DFT results

Ca2HfS4 (calcium hafnium sulfide) in Cmmm, holes | r²SCAN with spin–orbit coupling | thermopower at 600 K for a doping level of 1e+18 cm⁻³: 662 μV/K | thermopower at 600 K for a doping level of 1e+19 cm⁻³: 465 μV/K | thermopower at 600 K for a doping level of 1e+20 cm⁻³: 285 μV/K | thermopower at 600 K for a doping level of 1e+21 cm⁻³: 148 μV/K
ClH3Li4O3 in P21/m, electrons | HSE06 with spin–orbit coupling | thermopower at 600 K for a doping level of 1e+18 cm⁻³: -520 μV/K | thermopower at 600 K for a doping level of 1e+19 cm⁻³: -324 μV/K | thermopower at 600 K for a doping level of 1e+20 cm⁻³: -144 μV/K
BaScF5 (barium scandium fluoride) in C2/c, electrons | r²SCAN with spin–orbit coupling (remark: The electrons are so heavy that they may hop rather than move in bands, which the calculation assumes) | thermopower at 600 K for a doping level of 1e+18 cm⁻³: -834 μV/K | thermopower at 600 K for a doping level of 1e+19 cm⁻³: -636 μV/K | thermopower at 600 K for a doping level of 1e+20 cm⁻³: -437 μV/K | thermopower at 600 K for a doping level of 1e+21 cm⁻³: -237 μV/K
NaLiY2F8 in Cmcm, holes | HSE06 with spin–orbit coupling | thermopower at 600 K for a doping level of 1e+18 cm⁻³: 814 μV/K | thermopower at 600 K for a doping level of 1e+19 cm⁻³: 615 μV/K | thermopower at 600 K for a doping level of 1e+20 cm⁻³: 418 μV/K | thermopower at 600 K for a doping level of 1e+21 cm⁻³: 226 μV/K
F8SiSn2 in C2/m, electrons | r²SCAN with spin–orbit coupling | thermopower at 600 K for a doping level of 1e+18 cm⁻³: -734 μV/K | thermopower at 600 K for a doping level of 1e+19 cm⁻³: -536 μV/K | thermopower at 600 K for a doping level of 1e+20 cm⁻³: -338 μV/K | thermopower at 600 K for a doping level of 1e+21 cm⁻³: -138 μV/K
SSe2 in P1, electrons | r²SCAN with spin–orbit coupling | thermopower at 600 K for a doping level of 1e+18 cm⁻³: -570 μV/K | thermopower at 600 K for a doping level of 1e+19 cm⁻³: -373 μV/K | thermopower at 600 K for a doping level of 1e+20 cm⁻³: -185 μV/K | thermopower at 600 K for a doping level of 1e+21 cm⁻³: -58 μV/K
rock-salt RbBr in Fm-3m, holes | HSE06 with spin–orbit coupling | thermopower at 600 K for a doping level of 1e+18 cm⁻³: 777 μV/K | thermopower at 600 K for a doping level of 1e+19 cm⁻³: 579 μV/K | thermopower at 600 K for a doping level of 1e+20 cm⁻³: 382 μV/K | thermopower at 600 K for a doping level of 1e+21 cm⁻³: 196 μV/K
CuRhS2 in R-3m, electrons | HSE06 with spin–orbit coupling | thermopower at 600 K for a doping level of 1e+18 cm⁻³: -616 μV/K | thermopower at 600 K for a doping level of 1e+19 cm⁻³: -419 μV/K | thermopower at 600 K for a doping level of 1e+20 cm⁻³: -228 μV/K | thermopower at 600 K for a doping level of 1e+21 cm⁻³: -90 μV/K
huntite-type Al3B4O12Y, holes | HSE06 with spin–orbit coupling (remark: The holes are so heavy that they may hop rather than move in bands, which the calculation assumes) | thermopower at 600 K for a doping level of 1e+18 cm⁻³: 926 μV/K | thermopower at 600 K for a doping level of 1e+19 cm⁻³: 728 μV/K | thermopower at 600 K for a doping level of 1e+20 cm⁻³: 530 μV/K | thermopower at 600 K for a doping level of 1e+21 cm⁻³: 334 μV/K
TlC4O2F2 in P-1, electrons | r²SCAN with spin–orbit coupling | thermopower at 600 K for a doping level of 1e+18 cm⁻³: -607 μV/K | thermopower at 600 K for a doping level of 1e+19 cm⁻³: -409 μV/K | thermopower at 600 K for a doping level of 1e+20 cm⁻³: -217 μV/K | thermopower at 600 K for a doping level of 1e+21 cm⁻³: -52 μV/K
B3Ba2O9ScZn in P-1, electrons | HSE06 with spin–orbit coupling | thermopower at 600 K for a doping level of 1e+18 cm⁻³: -524 μV/K | thermopower at 600 K for a doping level of 1e+19 cm⁻³: -328 μV/K | thermopower at 600 K for a doping level of 1e+20 cm⁻³: -149 μV/K | thermopower at 600 K for a doping level of 1e+21 cm⁻³: -19 μV/K
SrNb2O6 (strontium niobium oxide) in Pbam, holes | r²SCAN with spin–orbit coupling | thermopower at 600 K for a doping level of 1e+18 cm⁻³: 771 μV/K | thermopower at 600 K for a doping level of 1e+19 cm⁻³: 572 μV/K | thermopower at 600 K for a doping level of 1e+20 cm⁻³: 375 μV/K | thermopower at 600 K for a doping level of 1e+21 cm⁻³: 186 μV/K
Y3Ga5TiO14 (yttrium gallium titanium oxide) in P321, electrons | HSE06 with spin–orbit coupling | thermopower at 600 K for a doping level of 1e+18 cm⁻³: -712 μV/K | thermopower at 600 K for a doping level of 1e+19 cm⁻³: -513 μV/K | thermopower at 600 K for a doping level of 1e+20 cm⁻³: -314 μV/K | thermopower at 600 K for a doping level of 1e+21 cm⁻³: -110 μV/K
Ga5As3S3 in Pmm2, electrons | r²SCAN with spin–orbit coupling | thermopower at 600 K for a doping level of 1e+18 cm⁻³: -400 μV/K | thermopower at 600 K for a doping level of 1e+19 cm⁻³: -222 μV/K | thermopower at 600 K for a doping level of 1e+20 cm⁻³: -103 μV/K
Ca4Mg4Fe3H22 (calcium magnesium iron hydride) in P-43m, electrons | r²SCAN with spin–orbit coupling | thermopower at 600 K for a doping level of 1e+18 cm⁻³: -593 μV/K | thermopower at 600 K for a doping level of 1e+19 cm⁻³: -396 μV/K | thermopower at 600 K for a doping level of 1e+20 cm⁻³: -214 μV/K | thermopower at 600 K for a doping level of 1e+21 cm⁻³: -106 μV/K
Bi2STe2 in P21/m, holes | HSE06 with spin–orbit coupling | thermopower at 600 K for a doping level of 1e+18 cm⁻³: -189 μV/K | thermopower at 600 K for a doping level of 1e+19 cm⁻³: -126 μV/K | thermopower at 600 K for a doping level of 1e+20 cm⁻³: 230 μV/K | thermopower at 600 K for a doping level of 1e+21 cm⁻³: 99 μV/K